r²SCAN predicts that CrIrSe4 (P21/c) has a magnitude of e²qQ/h at the Ir site of 102 MHz and a maximum iridium nuclear quadrupole resonance (NQR) frequency of 53.1 MHz.